First-principles data

formula & space group & case & method & remark & defect formation energy [eV] \\
\hline
yttrium oxide (Y$_{4}$O) & #221 & neutral Y vacancy (VY) (14-fold site), 35-atom simulation cell, Y-rich chemical potentials & r2SCAN+SOC & doubtful: it includes the strain energy of another functional's geometry & 1.65 \\
lanthanum molybdenum oxide (La$_{3}$MoO$_{6}$) & #148 & neutral Mo vacancy (VMo) (site 1 of 2), 40-site supercell, all Δμ = 0 relative to the elemental phases & PBEsol & not the ground state; doubtful: two programs disagree under PBEsol & -1.40 \\
rubidium cobalt selenide (Rb$_{2}$CoSe$_{2}$) & #72 & neutral Se vacancy (VSe), 30-site supercell, all Δμ = 0 relative to the elemental phases & SevenNet-l3i5 (machine-learned potential) & not the ground state & 1.74 \\
ZrPd14Au & P4/mmm & neutral Pd vacancy (site 2 of 5), 32-atom cell, from the pure elements & PBEsol & - & 1.19 \\
Rb2As3 & Fmmm & neutral O interstitial, 30-atom cell, Rb-rich & HSE06 & doubtful: it includes the strain energy of another functional's geometry & -1.81 \\
scandium silicide (Sc$_{3}$Si$_{5}$) & #157 & neutral Si vacancy (VSi) (3-fold site), 24-atom simulation cell, Sc-rich chemical potentials & MACE-MPA-0 (machine-learned potential) & - & -0.24 \\
vanadium disilicide & #139 & neutral vanadium on the Si site, 27-atom simulation cell, V-rich chemical potentials & HSE06 & doubtful: it includes the strain energy of another functional's geometry & 0.11 \\
ordered SnGe$_{1.5}$Si$_{0.5}$N$_{4}$ & #160 & neutral H interstitial (H$_{\mathrm{i}}$), 28-site supercell, all Δμ = 0 relative to the elemental phases & PET-OMat-S+D3(BJ) (machine-learned potential) & - & 0.32 \\
Mg3La4Ag & P4/mmm & neutral Ag vacancy, 32-atom cell, from the pure elements & PBEsol & - & 1.25 \\
vanadium zinc nitride (V$_{2}$ZnN) & #194 & neutral N on the Zn site (N$_{\mathrm{Zn}}$), 32-site supercell, all Δμ = 0 relative to the elemental phases & rev-vdW-DF2 & doubtful: it includes the strain energy of another functional's geometry & 1.14 \\
indium aluminum antimonide (In$_{4}$Al$_{3}$Sb$_{7}$) & #8 & neutral Sb vacancy (VSb) (site 3 of 7), 42-site supercell, all Δμ = 0 relative to the elemental phases & HSE06 & doubtful: it includes the strain energy of another functional's geometry & 4.03 \\
bismuth sulphide & #2 & neutral Bi vacancy (VBi) (site 3 of 3), 30-atom simulation cell, S-rich chemical potentials & PBEsol & - & 1.83 \\
Mg$_{3}$Al$_{2}$GeO$_{8}$ & #8 & neutral O vacancy (VO) (site 6 of 8), 28-site supercell, all Δμ = 0 relative to the elemental phases & PBEsol & - & 6.50 \\
In3Ga3S8 & Imm2 & neutral Ga vacancy (6-fold site), 28-atom cell, from the pure elements & r²SCAN & - & -0.45 \\
strontium hafnium niobium oxide (Sr$_{3}$HfNb$_{2}$O$_{9}$) & #123 & neutral Sr vacancy (VSr) (site 2 of 2), 30-site supercell, all Δμ = 0 relative to the elemental phases & HSE06 & doubtful: it includes the strain energy of another functional's geometry & 2.10 \\
calcium ruthenium iridium silicide (CaRuIrSi$_{2}$) & #119 & neutral Si on the Ru site (SiRu), 25-site supercell, all Δμ = 0 relative to the elemental phases & r²SCAN & - & 2.20 \\